Simulation summary

1. Al₂Ga₂N₃P (Pmm2), Al_Ga (q = 0) defect (next to 4 N), 32 atoms per supercell: DFT-LDA mean outward shift of the defect site's first shell of neighbours -0.048 Å, largest shift of a host atom 0.049 Å
2. C15 Zn₂Hf, Vac_Zn (q = 0) defect, supercell of 24 atoms, under zinc-rich conditions: DFT (PBE) (remark: doubtful: it includes the strain energy of another functional's geometry) formation energy 1.6 eV
3. In4GaSb5 (R3m), neutral Sb interstitial, 30-atom cell, from the pure elements: PET-OMAD-S (machine-learned potential) formation energy 1.7 eV
4. PdGa2Al2Ge (R3m), (11-20) surface, 6.4 Å film: MACE-MPA-0 (machine-learned potential) surface energy 0.7 J/m2
5. aluminum tantalum oxide (AlTaO₄) (C2/m), P_O defect (site 1 of 4), 1 in every 24 substituted: r2SCAN meta-GGA (remark: doubtful: it includes the strain energy of another functional's geometry) substitution energy 8.8 eV
6. ordered Ga₀.₂₅Al₀.₇₅As (P-3m1), (11-20) slab, t_film = 5.6 Å: DFT (PBEsol) electron affinity 5.1 eV
7. cobalt nickel silicide (Co₄NiSi₁₀) (C2/m): DFT-LDA density of states within about 0.4 eV of the Fermi level 0.296 states/eV per atom
8. LiZnPTeSe3 (P1): DFT (PBEsol) density 4.329 g/cm³, mean distance to the nearest neighbour 2.334 Å, lattice constant a 6.055 Å, lattice constant b 6.297 Å, lattice constant c 6.326 Å, mean distance from Te to its 3 nearest neighbours 2.614 Å